A surface W atom (bonded to 10 W, and to N of the adsorbate; 0.1 Å above the adsorbate-free surface's top heavy atom) beside intact adsorbed pyrrole on clean W(110) (adsorbate coverage of 0.88 per nm²) was studied in PBEsol ΔSCF on r²SCAN+rVV10 geometries (remark: its lab check passed, but had no case like this), where its W 4f7/2 XPS peak position on a Fermi-referenced binding-energy scale calibrated with one measured line equals 31.43 eV and its ΔBE(W 4f7/2) vs. the substrate peak equals 0.04 eV.